Simulation summary

## clean m-ZrO2(-111), reaction Zr* + 2 BF3(g) → [2 B in Zr's place, with 2 F adsorbed]* + ZrF4(g) at a top Zr atom (originally bonded to 6 O), lateral cell area of 1.33 nm²
RPBE//r2SCAN+rVV10 results
remark: not checked against measurements
conversion reaction energy: -1.45 eV

## Pd_2/GaN(10-10) (clean surface), lowest-energy structure found, unreacted with the surface
rev-vdW-DF2 results
remark: the same calculation in r2SCAN+rVV10 missed its lab check
binding energy per atom relative to isolated adatoms (positive = bound): 0.17 eV
single-atom removal energy, referenced to an isolated adatom on the surface: 0.34 eV
excess energy per atom relative to the bulk metal: 1.14 eV
per-atom atomization energy of the supported cluster, to free atoms and the bare surface: 2.88 eV

## planar-constrained hexagonal h-GaN with 16.7% of the cations replaced by Ca and 16.7% by Hf, fully relaxed Ga32Ca8Hf8N48 supercell, one special quasi-random structure
HSE06 on r2SCAN+rVV10 geometries results
remark: this method missed its lab check
theoretical bandgap energy (counting any defect levels): 2.33 eV

## short-circuited NiAl(110)/wurtzite GaN(0001)/NiAl(110) capacitor, 8-cation-layer film, NiAl (CsCl structure) strained to the film lattice, abrupt monodomain model, polarization pointing from the first layer to the last
r2SCAN+rVV10 results
remark: not checked against measurements
cation–anion polar displacement along the film normal in cation plane 1: 0.67 Å
cation–anion polar displacement along the film normal in cation plane 2: 0.65 Å
cation–anion polar displacement along the film normal in cation plane 3: 0.65 Å
cation–anion polar displacement along the film normal in cation plane 4: 0.65 Å
cation–anion polar displacement along the film normal in cation plane 5: 0.65 Å
cation–anion polar displacement along the film normal in cation plane 6: 0.65 Å

## non-crystalline In–Ga–Zn oxide with [In]:[Ga]:[Zn] = 1:3:6, In atom (neighbours O at 2.07, 2.11, 2.20, 2.21, 2.26 and 2.32 Å; nearest metal Ga at 2.94 Å; 3.72 Å from the defect) at an O vacancy (charge +1; the missing O was bonded to 2 Ga and 1 Zn; nearest metals Ga at 1.5 Å, Ga at 1.6 Å, Zn at 3.0 Å, Zn at 3.1 Å and Zn at 3.5 Å)
r²SCAN results
remark: a learned potential made the glass; this form is never the stable one in HSE06
s-projected atomic spin population (PAW sphere): 0.002 electrons
spin-up minus spin-down p occupancy of the atom's PAW sphere: 0.001 electrons
on-site d spin population (PAW sphere): 0.000 electrons

## non-crystalline In–Ga–Zn oxide with [In]:[Ga]:[Zn] = 1:2:1, O atom (bonded to 1 In and 2 Ga; 2.78 Å from the defect) at interstitial H (charge -1; as H on metal; nearest metals Ga at 1.6 Å, Ga at 2.4 Å, Ga at 2.7 Å, Ga at 2.8 Å and Zn at 3.4 Å)
HSE06 on r2SCAN geometries results
remark: such values missed their lab check; a learned potential made the glass; usually not the lowest form at this charge
¹⁷O quadrupole coupling constant (C_Q): 6.30 MHz

## breakup of the free negative ion Te(SiH3)Cl⁻ into Te(SiH3) and Cl⁻ fragments
ωB97M-V//ωB97X-D3(BJ) results
remark: not checked against measurements
energy change on dissociation at 0 K: 0.80 eV

## reaction RhH(CO)4* + O* → RhH(CO)3* + CO2* on the Rh(111) surface
harmonic transition-state theory on r2SCAN+rVV10//rev-vdW-DF2 results
remark: the same calculation in rev-vdW-DF2 missed its lab check on barriers; the barrier may be far too high, as the path may not begin at the reactant's lowest pose; only an estimate, as no saddle converged; the slab's lower magnetic state isn't used
log10 of the reverse rate constant in s⁻¹ at 300 °C, per site at unit coverages: -1.7

## amorphous oxide of In and Ga in the atomic ratio 1:1, O atom (neighbours Ga at 1.84 Å (which has 4 O), Ga at 2.01 Å (5 O), In at 2.08 Å (6 O); 2.77 Å from the defect) at an O vacancy (charge +2; the missing O was bonded to 2 In and 1 Ga; nearest metals In at 2.1 Å, In at 2.4 Å, Ga at 2.6 Å, Ga at 3.6 Å and In at 3.7 Å), broadened by 1 eV, energy scale aligned to the experimental peak of ZnO
LAK with a full core hole on r2SCAN geometries results
remark: not checked against measurements; a learned potential made the glass; includes a lasting rearrangement of the glass
O K-edge XANES peak height (absolute cross section, peak 1 of 3): 0.98 Mb
σ_abs at O K-edge peak 2 of 3: 0.88 Mb
photoabsorption cross-section σ at the 3rd of 3 O K-edge peaks: 0.44 Mb

## polar orthorhombic (Pca21) HfO2 with Y on 6.25% of the cation sites and compensating vacancies on 1.56% of the O sites, (001) film at +1% biaxial strain, one quasi-random Hf30Y2O63 cell, single domain, axis 1 the long one and 3 along the polarization as counted from fluorite
GGA-PBEsol results
remark: not checked against measurements
piezoelectric charge constant d33,f of a clamped film, perpendicular to the film plane: -4.30 pm/V

## α-cristobalite SiO2(101) slab bearing 4.9 single silanols (≡Si-OH) per square nanometer of surface, band of the antisymmetric Si-O stretch of O bonded to two Si (mixed with the rock of CH3 bonded to N; one mode per cell) at the reacting site after the step O-H* + SiMe2(NMe2)2 → O-SiMe(NMe2)2* + CH4, lateral cell size 1.6 nm²
rev-vdW-DF2 results
remark: the product may have lower forms
average length of the stretching bonds: 1.630 Å

## hafnon (HfSiO4), H interstitial complexed with an O vacancy defect, charge -2, spin 1/2, about C1 symmetry, nucleus: O with 1 Si at 1.62 Å and 2 Hf at 2.17 to 2.19 Å, 3.7 Å from the atom with the most spin
r2SCAN on HSE06 geometries results
remark: in a test radical the isotropic part was over 25% off the all-electron value
Fermi contact hyperfine coupling a_iso of ¹⁷O: -13.6 MHz
¹⁷O anisotropic HFCC A_aniso (A∥ = A_iso + 2A_aniso): -2.79 MHz

## monoclinic (P21/c) Hf0.5Zr0.5O2 with La on 12.5% of the cation sites and Nb on 12.5% of the cation sites, stress-free, one quasi-random Hf12Zr12La4Nb4O64 cell
r2SCAN+rVV10 results
average QTAIM atomic charge of La: 2.14 e
average QTAIM atomic charge of Hf: 2.72 e
average QTAIM atomic charge of Zr: 2.68 e
average QTAIM atomic charge of Nb: 2.86 e
average QTAIM atomic charge of O: -1.32 e

## non-crystalline In–Ga–Zn oxide with [In]:[Ga]:[Zn] = 5:1:3, Zn atom (bonded to 3 O and 1 H; to 4 O without the defect; 1.65 Å from the defect) at an O vacancy holding one H (charge -1; as H on metal; the missing O was bonded to 1 Ga and 2 Zn; nearest metals Zn at 2.0 Å, Zn at 2.0 Å, Ga at 2.1 Å, In at 2.6 Å and Ga at 3.3 Å)
LAK on r2SCAN geometries results
remark: such values missed their lab check; a learned potential made the glass; metals trap two of the electrons, and in HSE06 such forms are almost never as stable as charge +1
zinc-67 quadrupolar coupling C_Q: 19.7 MHz

## fluorine substituting for oxygen in amorphous InGaZnO4, O site originally coordinated by two Ga at 1.89 and 1.89 Å and one In at 2.20 Å
HSE06 (relaxed in HSE06) results
remark: a learned potential made the glass; not checked against measurements; one site in one model
Ec − ε(+/-): -0.65 eV

## Si-terminated fluorite NiSi2(100) with a flat, clean surface, 1×1 surface unit cell
LAK + Boltzmann transport results
remark: the same calculation in r2SCAN missed its lab check on pure metals
diffuse scattering fraction 1 - p (0 for specular scattering): 0.085
Δρ·d per surface, thick-film limit: 1.80 μΩ cm nm
diffuse scattering fraction 1 - p before relaxation (0 for specular scattering): 0.101
surface-scattering contribution to the resistivity–thickness product per surface, thick-film limit, for fully diffuse scattering (p = 0): 21.13 μΩ cm nm

## CHCHCH adsorbed on Si-terminated tetragonal WSi2(112)
rev-vdW-DF2 results
remark: this method missed its lab check
formation energy relative to CH4(g) and H2(g): 3.05 eV

## reaction of adsorbed HI with adsorbed O to give adsorbed OH and adsorbed I on the (111) surface of NiSi terminated by both Ni and Si
rev-vdW-DF2 results
remark: this method missed its lab check
activation barrier from reactants adsorbed at infinite separation: 0.09 eV

## extra Se atom at an in-layer interstitial site of free-standing ML 2H-WSe2 at 2% compressive biaxial strain
rev-vdW-DF2 results
remark: the same atoms are lower as another defect; not checked against measurements
neutral-state formation energy with the Se chemical potential set to elemental solid Se: 6.90 eV
E_form of the neutral defect, W-rich: 7.62 eV
E_form of the neutral defect, Se-rich: 6.90 eV

## dimerized Si(100)-(2×1) surface saturated with one H atom per dimer atom, pyridine adsorbed, surface cell area 1.18 nm², p = 10 Pa
transition-state theory on rev-vdW-DF2//r2SCAN+rVV10 results
remark: not checked against measurements
log10 of the equilibrium fractional coverage by the intact molecule at 250 °C, ignoring reactions: -9.7

## interstitial S atom beneath the RuAl(100) surface with Al termination, energetically most favourable site up to 2.15 Å into the slab, at 1.4 S atoms per square nanometre
rev-vdW-DF2 results
remark: this method missed its lab check on pure metals; a host atom moved far off its site; metastable, as a structure with a displaced host atom lies over 1 eV lower
absorption energy E_abs (S from gaseous H2S minus H2, negative values exothermic): 2.16 eV
relative energy (on-surface sulfur taken as zero): 4.05 eV

## H⁺ release from aqueous [Ru(OH)3(H2O)3]⁺ to form dissolved [Ru(OH)4(H2O)2]
LC-ωPBE-D3(BJ)/SMD//B3LYP-D4 with no outer waters and a literature proton hydration energy results
remark: the same calculation in ωB97M-V/SMD missed its lab check; the method's mean absolute error on like measurements is 4.1 log units
acid dissociation exponent at 25 °C: 2.9

## fluorinated (111) surface of cubic bixbyite In2O3, 3.4 F atoms/nm², reaction InBr* + F* + HBr(g) → InBr2* + HF(g) at a top In atom (originally bonded to 3 O and 3 F), lateral cell area of 1.78 nm²
HSE06-D3(BJ)//r2SCAN+rVV10 results
remark: not checked against measurements; a state may be metastable
energy of reaction for ligand uptake: -0.71 eV

## EtSH adsorbed on bare α-MoO3(010), adsorbed without dissociation, 0.77/nm²
r2SCAN+rVV10 results
remark: the gap nearly closes, so it's sensitive to the cell and method
net atoms-in-molecules (Bader) charge on the adsorbate: 0.13 e
adsorbate-induced shift of the vacuum level: -0.22 eV

## IrAl (Pm-3m), unsupported 1.06-nm-thick nanosheet with (110) faces, made, 5 layers of atoms, upper face decorated with ordered chlorine adatoms at an areal density of 7.9 nm⁻²
r²SCAN results
DOS at EF per conductor atom: 0.265 states/(eV atom)

## vapor-phase SiF2 insertion into a bond of WCl5 producing W(SiClF2)Cl4
r2SCAN-D4//ωB97X-D3(BJ) results
remark: the same calculation in ωB97M-V missed its lab check on transition metals' reaction enthalpies; strong spin-orbit coupling is left out
ΔH_rxn at 298 K: -160.6 kJ/mol

## wurtzite Al0.67Sc0.33N with Be on 12.5% of the cation sites and compensating vacancies on 4.17% of the N sites, stress-free, one quasi-random Al26Sc16Be6N46 cell
r²SCAN results
remark: the same calculation in r2SCAN+rVV10 missed its lab check
electromechanical coupling coefficient k_t²: 23.8 %

## second transition state in the aqueous oxidation of the Ge-H bond of GeH(SiH3)F-H (a cluster model of SiGe) by H2O2, 3 further explicit waters, etchant at 1 mol/L, multistep oxidation; at this point: H-O forms, Ge-H breaks and O-O breaks
ωB97M-V/SMD//B3LYP-D4 results
remark: probably too high, as this functional overestimates saddles with a long O-O bond
bond order (Wiberg) of the Ge–H linkage to the departing fragment: 0.66
net atomic charge of the germanium centre from intrinsic atomic orbitals: 0.81 e
q_IAO(leaving H): -0.04 e

## CH3C(CH2)CH3 on the Al/Co-terminated (110) surface of CoAl
rev-vdW-DF2 results
shortest C-Co distance (adsorbate C, surface Co): 2.07 Å
shortest C-Al distance (adsorbate C, surface Al): 2.27 Å
shortest H-Co distance (adsorbate H, surface Co): 1.79 Å
C–H bond length in the adsorbate: 1.16 Å
longest C–C bond in the adsorbed species: 1.52 Å

## non-crystalline In–Ga–Zn oxide with [In]:[Ga]:[Zn] = 2:1:2, O atom (neighbours Ga at 1.95 Å (which has 5 O), Zn at 2.08 Å (4 O), In at 2.15 Å (4 O), In at 2.46 Å (6 O); 2.68 Å from the defect) at an O vacancy (charge +1; the missing O was bonded to 1 In, 1 Ga and 1 Zn; nearest metals Ga at 1.7 Å, Zn at 2.0 Å, In at 2.1 Å, In at 3.3 Å and Zn at 3.4 Å)
HSE06 on r2SCAN geometries results
remark: a learned potential made the glass; the structure isn't a minimum in HSE06; this form is never the stable one in HSE06
s-projected atomic spin population (PAW sphere): 0.007 electrons
spin-up minus spin-down p occupancy of the atom's PAW sphere: 0.080 electrons

## wurtzite CdS (P63mc), Ag replacing Cd
DD-RSH-CAM results
remark: a charge may not be stable; a lower state may be missing; a further charge may be stable; this method missed its lab check
maximum stable charge state, q_max: 1 e
lowest stable charge state q: -1 e

## gas-phase ion-pair formation e⁻ + GeMe3(dmae) → GeMe2(dmae)⁺ + CH3⁻ + e⁻, dmae: 2-dimethylaminoethoxo
ωB97M-V//ωB97X-D3(BJ) results
remark: not checked against measurements
thermochemical threshold Eth(0 K): 7.73 eV